barium zirconium borate (R3̄c) / HSE / phonon thermal conductivity along a at 300 K from the BTE with HSE06 force constants 2.46 W/mK / BTE-calculated LTC along the b axis at 300 K using HSE06 2.46 W/mK / lattice part of the thermal conductivity parallel to c at 300 K (Boltzmann transport theory, HSE06 hybrid DFT) 1.84 W/mK / phonon MFP at 50% of cumulative κL at 300 K from the HSE06 Boltzmann transport equation 7.2 nm / orientation-averaged phonon thermal conductivity at 300 K excluding phonon-isotope scattering (BTE with the HSE06 hybrid functional) 2.29 W/mK / relative weight of the four-phonon channel in the scattering of phonons that carry heat, from HSE06-based Boltzmann transport at 300 K 26.0 %
(133̄)-oriented Cu₂SiSe₃ surface (Cc) / r²SCAN+D4 (remark: may be polar) / surface energy σ 0.5 J/m²
GaMg₂CuTe₄ (I4̄2m) / r²SCAN / bulk modulus K 44 GPa
Sn2Te5 (C2/m), gap: own, wavelength: 365, period: 100, width: 30, height: 150 / Meep, on r²SCAN / extinction ratio of the wire grid at 365 nm 30.6 dB / WGP transmission T (λ = 365 nm) 67 %